PBEsol run on Ni6In2BiSb (space group P-6m2) finished: density of states within about 0.4 eV of the Fermi level = 0.607 states/eV per atom